First-principles data

## Zn2ZrHf5O2 in Amm2, orthorhombic, at 16 gigapascals
r2SCAN+SOC results
density of states within about 0.2 eV of the Fermi level: 0.564 states/eV per atom

## TiTe3 in P4/mmm, +2% biaxial strain in the (110) plane
r2SCAN meta-GGA results
density of states within about 0.2 eV of the Fermi level: 0.508 states/eV per atom
mean Fermi velocity: 7.539 10⁵ m/s
spin polarisation near the Fermi level: 47.71 %
largest spin moment on one atom: 1.645 μB
energy relative to the unstrained cell: 9.375 meV/atom
mean in-plane stress, positive in tension: 2.422 GPa

## HfMoSi3C5 in P3m1
AM05 results
remark: doubtful: the average over energy may be far from the value at the Fermi level itself, and can even change the other way
density of states within about 0.2 eV of the Fermi level: 0.371 states/eV per atom

## Hg2BaP2 in P-3m1, trigonal
r2SCAN+rVV10 results
density of states within about 0.2 eV of the Fermi level: 0.053 states/eV per atom

## CdNb4C2As in P-6m2, hexagonal
DFT (PBEsol) results
density of states within about 0.2 eV of the Fermi level: 0.340 states/eV per atom

## Cu3CoSc4 in P4/mmm, tetragonal
DFT (PBEsol) results
density of states within about 0.2 eV of the Fermi level: 0.757 states/eV per atom
spin polarisation near the Fermi level: -1.12 %
magnetocrystalline anisotropy (positive for an easy axis): 0.002 meV/atom
magnetocrystalline anisotropy per volume (positive for an easy axis): 0.019 MJ/m³
orbital moment of the most magnetic element: 0.032 μB
shear modulus (Hill average): 44.67 GPa

## PbAgSBr in P4/nmm, tetragonal
rVV10 results
density of states within about 0.2 eV of the Fermi level: 0.184 states/eV per atom

## Pd6Cd2B in Fm-3m, cubic
DFT (PBEsol) results
density of states within about 0.2 eV of the Fermi level: 0.334 states/eV per atom
shear modulus (Hill average): 52.76 GPa
Young's modulus (Hill average): 143.5 GPa
elastic constant C11: 219.7 GPa
elastic constant C12: 146.5 GPa
elastic constant C44: 67.44 GPa

## CaCoNiGa2 in P42/mmc
r2SCAN meta-GGA results
density of states within about 0.2 eV of the Fermi level: 0.506 states/eV per atom

## SnGePb4 in Cm, monoclinic
HSE06 hybrid DFT results
density of states within about 0.2 eV of the Fermi level: 0.169 states/eV per atom

## Cu3RhTiHf in P4mm, tetragonal, keeping the HfTiRhAu3 lattice
DFT-LDA results
density of states within about 0.2 eV of the Fermi level: 0.720 states/eV per atom
spin polarisation near the Fermi level: 9.79 %
largest spin moment on one atom: 0.165 μB

## Sn2Te in Cmcm, orthorhombic
r2SCAN meta-GGA results
density of states within about 0.2 eV of the Fermi level: 0.411 states/eV per atom